Simulation summary

harmonic transition-state theory on rev-vdW-DF2 gives the reaction Rh(C2H4)2(Cp)* → Rh(C2H4)2* + (Cp)* on Rh(111) precovered with 1.9 (Cp) per nm² (cell cross-section 1.57 nm^2) (remark: this method missed its lab check on clean surfaces' barriers; any barrier to entering the layer is left out; only an estimate, as no saddle converged; may be too fast, as any rise to the separated fragments isn't counted) a log10 of the probability of reaction per impinging gas molecule at 300 °C, provided the layer does not block it of -2.8.
r2SCAN+rVV10 predicts that a free-standing (010) film of 6 cation layers cut from polar orthorhombic (Pca21) HfO2 (polar axis c, 2×1 cell, bare, doped with 1 Ti for Hf per 53 Å² cell, dopants in the second cation layer at the face with the higher vacuum level before doping) (remark: this method missed its lab check) has a segregation energy ΔE_seg with respect to the slab's middle layers (negative values favour segregation) of -0.461 eV per Ti.
HSE06 on r2SCAN geometries gives the O atom (of those within 4 Å) whose 1s level changes most at an O vacancy (charge 0) in a-GaZnO (Ga:Zn = 2:1) (remark: such values missed their lab check; a learned potential made the glass; some sites include a lasting rearrangement of the glass) an absolute value of C_Q(¹⁷O), averaged over 32 sites of 5.11 MHz, a minimum magnitude of the ¹⁷O quadrupolar coupling constant C_Q over 32 sites of 2.17 MHz, a ¹⁷O NMR quadrupolar coupling magnitude abs(C_Q), highest of 32 sites of 7.18 MHz, a 1σ variation over 32 sites in the unsigned ¹⁷O NMR quadrupolar coupling C_Q of 1.11 MHz, a mean magnitude of the ¹⁷O quadrupolar coupling constant C_Q over the 11 sites coordinated by 2 Ga and 1 Zn of 5.49 MHz and a mean ¹⁷O abs(C_Q), 13 sites bonded to 3 Ga of 5.39 MHz.
RPBE gives aluminum diffusion along the (112̄4)[11̄00] symmetric tilt grain boundary in hexagonal close-packed ruthenium (remark: the same calculation in r2SCAN missed its lab check) an activation energy for migration of the Al–vacancy pair on Ru sites along [11̄00] of 1.54 eV, an activation energy for migration of the Al–vacancy pair on Ru sites along [224̄3̄] of 1.55 eV, a diffusion barrier of the Al interstitial or interstitialcy along [11̄00] of 2.11 eV and a diffusion barrier of the Al interstitial or interstitialcy along [224̄3̄] of 1.78 eV.
r2SCAN molecular dynamics predicts that one impact of a neutral 15 eV Ar atom on Cl/Cu(111) with 9.1 Cl per nm² added to the bare surface (incident along the normal, aimed at a point 0.1 Å from the highest atom, which is Cl, on a line that passes 0.11 Å from Cl 1.6 Å above the top and 1.10 Å from Cu 0.4 Å below the top, slab at 0 K, depths below the host's highest atom, negative above it) (remark: one trajectory, not a mean) has a kinetic energy of the substrate at t = 92 fs of 6.42 eV, a kinetic energy of the substrate at t = 118.8 fs of 5.26 eV, a kinetic energy of the substrate at t = 159 fs of 4.27 eV and a kinetic energy of the substrate at t = 520.7 fs of 3.30 eV.
r²SCAN gives the coherent twin boundary on (111) in AlSb (F4̄3m) (rotational twin, periodic images 36 Å apart) (remark: not checked against measurements; a shift away from the gap comes only from the repetition) a theoretical band gap reduction of 0.009 eV, a valence band edge shift with respect to the perfect crystal of 0.013 eV and a CBM shift relative to the perfect crystal of 0.005 eV.
r2SCAN+rVV10 predicts that Pca2₁ HfO₂ with Ca on 6.25% and W on 6.25% of the cation sites (fully relaxed, single Hf₂₈Ca₂W₂O₆₄ SQS) has an effective coordination of Ca atoms of 6.7, a mean bond length of calcium atoms of 2.290 Å, an effective coordination of Hf atoms of 6.7, a mean bond length of hafnium atoms of 2.128 Å, an effective coordination of W atoms of 6.3 and a mean bond length of tungsten atoms of 1.972 Å.
optB88-vdW on rev-vdW-DF2 geometries predicts that an ordered monolayer of the carboxylic acid C8H8O2 (R-COOH → RCOO* + H*, R = benzyl, H* on a surface anion) on bare m-ZrO₂(1̄11) surface (remark: not checked against measurements; a small difference, which magnifies errors) has a grafting energy per additional molecule between grafting densities of 2.25 and 4.51 nm⁻² (negative = favourable) of -1.7 eV.